{"formula": "SiO₂ on the {0001} faces of 4H-SiC", "case": "C atom (bonded to 1 H at 1.08 Å and 3 Si at 1.86 to 1.87 Å; bonded to the added H; 3.9 Å into the 4H-SiC from the interface at the Si face (0001) of 4H-SiC) at a Si vacancy with added 4 H (charge 0; 3.2 Å into the 4H-SiC from the interface at the Si face (0001) of 4H-SiC) in a stack", "xc": "hybrid DFT (HSE06)", "remark": "one small model of the interface", "intrinsic-atomic-orbital (IAO) charge of C (ground state) [e]": -0.99}